First-principles data

Formula, Space group, Theory, ρ_calc [g/cc], Energy relative to competing phases [meV atom⁻¹], Cohesive energy (E_coh) [eV atom⁻¹], Density of states at the Fermi level [per eV per atom]
titanium rhodium nitride (Ti₃RhN), Cmcm, r²SCAN, 6.47, -7, 6.05, 0.40